First-principles data

| Crystal | Case | Theory | Remark | Result |
|---|---|---|---|---|
| NH2 adsorbed on Si-terminated C54-TiSi2(111) | - | optB88-vdW//rev-vdW-DF2 | the same calculation in rev-vdW-DF2 missed its lab check | reaction energy of formation from gaseous NH3 and gaseous H2 -0.77 eV |
| gas-phase dissociation ZnMe(CH2SiMe3)⁻ → ZnMe⁻ + CH2SiMe3 | - | ωB97M-V//ωB97X-D3(BJ) | not checked against measurements; more diffuse functions might bind the anion more; the ion is at best metastable | 0 K dissociation energy 2.02 eV |
| gaseous tetramethoxotitanium (Ti(OMe)4) | O atom (bonded to C and Ti; one of 4 alike), molecule in isolation | r2SCAN ΔSCF on r2SCAN+rVV10 geometries | - | O 1s ionization potential (IP, relative to vacuum, aligned to one experimental line) 536.89 eV; ΔBE(O 1s) vs. gas-phase H2O (reference O bonded to 2 H) -3.00 eV; initial-state contribution to the oxygen 1s chemical shift from oxygen with 2 bonded hydrogen neighbours in H2O vapour -0.47 eV; screening term in ΔEB(O 1s) relative to O bound to 2 H in H2O(g) -2.53 eV |
| zero-bias MIM junction of FE Hf0.5Zr0.5O2(001) (Pca2_1) with Nb(110) on both sides | tFE = 8 cation layers, cation-ordered, Nb (bcc) strained to the FE, abrupt interfaces, single domain, P referenced to Fm-3m fluorite | r2SCAN+rVV10 | not checked against measurements | ratio of the out-of-plane polarization in the middle of the film to that of the bulk 98 % |